formula	symmetry	case	method	result
VWTa2P4	No. 187	-	WC	DOS within ~0.2 eV of EF 0.365 states/eV per atom
Ga2AgLu3	No. 123	-	rev-vdW-DF2	DOS within ~0.2 eV of EF 0.688 states/eV per atom
wurtzite BiIn	-	-	PBEsol+D3(BJ)	DOS within ~0.2 eV of EF 0.053 states/eV per atom; ΔE relative to P4/nmm 169.0 meV/atom
Cu3AsS4	No. 215	+3% (111) biaxial strain, out-of-plane dimension fixed	r2SCAN	DOS within ~0.2 eV of EF 0.371 states/eV per atom; strain energy Es 17.76 meV/atom; average in-plane stress (tensile positive) 4.729 GPa